We ran r2SCAN meta-GGA on La2Pt4GaSi3 (lanthanum platinum gallium silicide) (#115) and found that its electronic density of states N(E_F) with SO coupling is 0.47 per eV per atom.